{"formula": "tetragonal CaBa2S2I2", "sg": "I4/mmm", "xc": "r2SCAN+rVV10", "mean atomic volume [Å3/atom]": 34.6}
{"formula": "tetragonal RuMoHf2", "sg": "P4/mmm", "xc": "DFT-r2SCAN", "mean atomic volume [Å3/atom]": 17.5}